First-principles data

r²SCAN run on Rh15Te16 [P2/m] finished: magnetization M = 0.00 Bohr magnetons per atom
r²SCAN run on monoclinic Ca₅P₈ [C2/m] finished: magnetization M = 0.00 Bohr magnetons per atom
r²SCAN run on tetragonal Mg₄Au₃Ge [P4/mmm] finished: magnetization M = 0.00 Bohr magnetons per atom
r²SCAN run on orthorhombic SrCa₃Ag₄ [Pmm2] finished: magnetization M = 0.00 Bohr magnetons per atom
r²SCANh run on CuInSnSe4 [I-4] finished: magnetization M = 0.00 Bohr magnetons per atom
HSE06 run on monoclinic NaLaScNbO₆ [C2/m] finished: magnetization M = 0.00 Bohr magnetons per atom
r²SCAN run on tetragonal Li₃Ce₄O₄S₄ [I4̄2m] (remark: the magnetic order is undecided) finished: magnetization M = 0.00 Bohr magnetons per atom
r²SCAN+rVV10 run on monoclinic Tl₂CO₃ [C2/m] finished: magnetization M = 0.00 Bohr magnetons per atom
r²SCAN+rVV10 run on cubic CuSn [P2₁3] finished: magnetization M = 0.00 Bohr magnetons per atom
r²SCAN run on tetragonal BaPd₂GeAs [I4/mmm] finished: magnetization M = 0.00 Bohr magnetons per atom
r²SCAN+rVV10 run on CsHf2I9 [P2/c] finished: magnetization M = 0.00 Bohr magnetons per atom
r²SCAN+U run on Sr2GdMoO6 [P21/c] (remark: the magnetic order is undecided) finished: magnetization M = 0.60 Bohr magnetons per atom
r²SCAN+rVV10 run on monoclinic P₄O₆ [P2₁/m] finished: magnetization M = 0.00 Bohr magnetons per atom
r²SCAN run on SrMn4O8 [C2/m] finished: magnetization M = 0.00 Bohr magnetons per atom
PBE0 run on monoclinic BaS₄O₁₃ [C2/c] finished: magnetization M = 0.00 Bohr magnetons per atom
r²SCAN run on orthorhombic YPd₂Ge [Pnma] finished: magnetization M = 0.00 Bohr magnetons per atom
r²SCAN run on cubic NaCa₄B₃N₆ [Im3̄m] finished: magnetization M = 0.00 Bohr magnetons per atom
r²SCAN run on hexagonal Tc₂N [P6₃/mmc] finished: magnetization M = 0.00 Bohr magnetons per atom
r²SCAN+U run on LuTiO3 [Pnma] finished: magnetization M = 0.20 Bohr magnetons per atom
r²SCAN+U run on monoclinic CuCrTeO₆ [Pc] finished: magnetization M = 0.11 Bohr magnetons per atom
r²SCAN run on tetragonal Sc₂CoZn [P4/mmm] finished: magnetization M = 0.00 Bohr magnetons per atom
r²SCAN+rVV10 run on monoclinic La₂Si₂O₇ [C2/m] finished: magnetization M = 0.00 Bohr magnetons per atom
HSEsol run on monoclinic Mg₇Ga₁₆SnTe₁₆Se₁₆ [C2] finished: magnetization M = 0.00 Bohr magnetons per atom
r²SCAN run on triclinic Ti₄Nb₃Mo₂ [P1̄] finished: magnetization M = 0.00 Bohr magnetons per atom
r²SCAN run on hexagonal Ta₇Ru₆B₈ [P6/m] finished: magnetization M = 0.00 Bohr magnetons per atom
r²SCAN run on orthorhombic PtGe₂ [Cmce] finished: magnetization M = 0.00 Bohr magnetons per atom
r²SCAN run on orthorhombic ThTa₂O₇ [Imma] finished: magnetization M = 0.00 Bohr magnetons per atom
r²SCAN+rVV10 run on tetragonal Ga₄SnSb₂S [I4̄2m] finished: magnetization M = 0.00 Bohr magnetons per atom
r²SCAN run on cubic Fe₆₄PdSi₆₃ [Pm3̄m] (remark: the magnetic order is undecided) finished: magnetization M = 0.00 Bohr magnetons per atom
r²SCAN run on ScHfTaO6 [P321] finished: magnetization M = 0.00 Bohr magnetons per atom
r²SCAN run on monoclinic K₃Al₂As₃ [P2₁/m] finished: magnetization M = 0.00 Bohr magnetons per atom
r²SCAN+U run on monoclinic Sr₁₅Cu₈PdO₂₄ [C2] (remark: the magnetic order is undecided) finished: magnetization M = 0.04 Bohr magnetons per atom